PBE+U run on EuO in Fm-3m, +1% uniaxial strain along [111], other dimensions held (remark: doubtful: the result may owe much to the strain of another method's geometry) finished: computed Eg = 0.00 eV [expt.: unstrained EuO (Fm-3m): optical gap 1.11 eV (298 K, optical absorption)]